Calculated properties

When wurtzite ZnS (P63mc) (+3% biaxial strain in the (11-20) plane, other dimensions held) is calculated with Stillinger-Weber (force field), the strain energy is 16.70 meV per atom and the ⟨σ∥⟩ (tension positive) is 4.332 GPa.
When SiGe (P-6m2) (+1.5% biaxial strain in the (10-10) plane, other dimensions held) is calculated with Tersoff (force field), the strain energy is 6.134 meV per atom and the ⟨σ∥⟩ (tension positive) is 2.981 GPa.